Fe2AlSi (P4/mmm), -3.6% biaxial strain in the (100) plane
functional: MACE-MPA-0 (machine-learned potential)
atomic volume: 10.5 Å^3/atom

CoAuSn2 (P-3m1)
functional: MACE-MPA-0 (machine-learned potential)
arithmetic mean of the Voigt and Reuss shear moduli: 39.01 GPa
Young's modulus E in the Hill approximation: 103.3 GPa
stiffness matrix element C11: 144.8 GPa
stiffness matrix element C12: 75.09 GPa
stiffness matrix element C13: 63.76 GPa
stiffness matrix element C33: 189.8 GPa

orthorhombic ordered Sc0.8Ga0.2N (Immm)
functional: DFT-LDA
ΔE_f: -1.90 eV atom⁻¹

rhombohedral PdNiO2 (R-3m), -0.5% biaxial strain in the (0001) plane
functional: r2SCAN+SOC
electronic DOS in a window of about ±0.2 eV centered on the Fermi energy: 0.579 states/eV per atom
Fermi velocity averaged over the Fermi surface: 3.097 10⁵ m/s
strain energy per atom: 0.547 meV atom⁻¹
⟨σ_∥⟩ (tension positive): -1.693 GPa